At the rev-vdW-DF2 level, the reaction H2O* + F* → HF* + OH* on Al/Cu-terminated θ-CuAl2(101) shows a breaking O-H bond distance at the TS of 2.50 Å, a d(H–F) at the transition state for the incipient bond of 0.94 Å, a ν_imag of the transition state (magnitude, slab frozen) of 316 cm⁻¹, a q_ads(TS), net Bader charge of -0.87 e and a change in forward activation energy on including zero-point energy of -0.06 eV. According to r²SCAN+rVV10 with HSE06 band edges, the Fe_Bi defect in rhombohedral Bi2Se3 (remark: a further charge may be stable; this method missed its lab check) has an upper limit of the stable charge-state range of 0.00 e and a lowest stable net charge of -1 e. At the HSE06-D3(BJ)//r²SCAN+rVV10 level, the etch step *W + *OH + HCl(g) → *W-Cl + H2O(g) (HCl turning OH into H2O; once the site has reacted with 1 HCl) on bare m-WO3(001) surface (cell area 1.08 nm²) (remark: not checked against measurements; other bonds change too) shows a reaction energy from the separated reactants to the separated products, at the best site found of 0.20 eV. According to r²SCAN on HSE06 geometries, B on Al's site next to interstitial H in wurtzite AlN in P63mc (charge 0, spin 1/2, about Cs symmetry, nucleus: Al with 4 N at 1.88 to 1.92 Å and 1 B at 2.46 Å, 2.46 Å from the atom with the most spin, mean of 2 alike) (remark: this charge is never the stable one; the isotropic part lacks core polarization) has an isotropic hyperfine parameter a for ²⁷Al of -10.3 MHz and a b(²⁷Al) = (A∥ − A_iso)/2 of 4.62 MHz.